Simulation summary

We ran r2SCAN+rVV10 on initially clean a-InGaZnO₄ after O → 2 Br exchange at 6.0 O sites per nm² (1.16 nm² cell) (remark: a rebuilt layer, which a real surface needn't reach; one patch of a glass that a learned potential made) and found that its E_VBM − E_vac for the upper half of the slab is -7.51 eV and its E_CBM − E_vac for the slab's top half is -4.42 eV. We ran transition-state theory on HSE06-D3(BJ)//r2SCAN+rVV10 on the reaction O-H* + HfCl4 → O-HfCl3* + HCl at a full inhibitor layer of butylphosphonic acid (bound by BuPO3H2 + OH* → PC4H10O3* + H2O; 0.7 per nm²) on methylated amorphous SiO2 (a model of SiOCH), with 2.8 Si-CH3 and 1.4 OH per nm² (1.45 nm² cell, gas at 10 Pa) (remark: not checked against measurements; one patch of a glass that a learned potential made; the slab may have a lower form; with estimated vibrations) and found that its log10 of the rate constant from the adsorbed state in s⁻¹ at 250 °C is -4.7.